Calculations on Ca3YSb3 (R3c, #161) with r2SCAN+rVV10 yield a density ρ of 4.63 g/cm^3, a decomposition energy ΔEd (compound minus competing phases) of -29 meV/atom and a cohesion energy of 4.07 eV atom⁻¹.